Calculated properties

crystal; symmetry; functional; static relative permittivity
CaMgMn2O4; Pmn21; r²SCAN, with HSE06's ε∞; 7.6
Cs11BaYZr5As12; P1; DFT (r2SCAN); 13.3